Calculated properties

K2SrTa2O7 (space group I4/mmm) / DFT (LDA) / ΔE_f -3.08 eV/atom
MgZn5Te6 (space group P3m1, No. 156) / DFT-PBEsol / ΔE_f -0.46 eV/atom
lithium superoxide (space group P4_2/mnm, No. 136) / DFT (r2SCAN) / ΔE_f -0.74 eV/atom
Sc4RhCu3 (space group P4/mmm, No. 123) / DFT (r2SCAN) / ΔE_f -0.48 eV/atom
TlSnBi (space group I4mm, No. 107) / PBEsol+D3 (remark: doubtful: it relaxed to a cell whose proportions differ from the given one's by over 8%) / ΔE_f 0.01 eV/atom
CGeSi (space group P-3m1, No. 164) / DFT (r2SCAN) / ΔE_f 1.24 eV/atom
BaYCuNiO5 (space group P4mm, No. 99) / DFT-PBEsol / ΔE_f -2.07 eV/atom
CuCAsS (space group R3m) / DFT-PBEsol / ΔE_f 0.78 eV/atom
Ta2Mo5 (space group R-3m, No. 166) / MS2 / ΔE_f -0.15 eV/atom
Ca2Cu3Ga (space group R-3m) / DFT-PBEsol / ΔE_f -0.21 eV/atom
Nb3WAl2B2 (space group P3m1, No. 156) / hybrid DFT (HSE06) / ΔE_f -0.48 eV/atom
LaGe (space group F-43m) / DFT (r2SCAN) / ΔE_f -0.13 eV/atom